DFT results

- Y2Te3 (yttrium telluride) [Fddd]: GGA-PBE ΔHf -1.4 eV per atom